First-principles data

Within GGA-PBEsol, cubic aluminum arsenide (AlAs) [#216] (in compression along [111], other stresses relaxed) (remark: not checked against measurements; in r2SCAN an instability sets in before the peak) is found to have a theoretical compressive strength at the first true-stress peak of 18.9 GPa and a compressive ε_eng at σ_peak of 21.1 %.